Computed values

SnSb2Te4 in R-3m, Re_Sb center, 1 out of 8 by rMS-RPBEl => calculated gap between filled and empty levels 0.000 eV
In4Ga2N5As in P1, Pb substituting for Ga (4-fold site), 1 in 4 by LDA => density of states within about 0.4 eV of the Fermi level 0.077 states/eV per atom
Zr2ZnIn(110) in Pmmm, d_slab = 5.0 Å by HSE06 => work function 4.4 eV
NiTa2O6 in P42/mnm, Cd substituting for Ni, 1 in 4 by PBEsol => net spin moment of the cell 6 μB, largest spin moment on one atom 1.568 μB
Hf2FeIn(110) in P4/mmm, d_slab = 8.6 Å by mBEEF => work function 4.3 eV
CaMnAsH in P4/nmm by mBEEF => density of states within about 0.2 eV of the Fermi level 0.372 states/eV per atom, spin polarisation near the Fermi level -19.98 %, largest spin moment on one atom 2.424 μB
Ga4BP5 in R3m, V_P[0] center (site 1 of 5), periodic cell with 40 atoms by DD-RSH-CAM => calculated widest gap near the Fermi level 0.591 eV, calculated gap between filled and empty levels 0.591 eV, net spin moment of the cell 1 μB, largest spin moment on one atom 0.271 μB
NbAuAl in I4mm, V_Al[0] center, periodic cell with 27 atoms by HSE06 => density of states within about 0.4 eV of the Fermi level 0.365 states/eV per atom